Calculated properties

Within PET-OMat-S (machine-learned potential), Al2 Ga1 In3 N6 in P3m1 (-0.8% uniaxial deformation along [11-20]) is found to have a V/N of 13.4 Å^3/atom.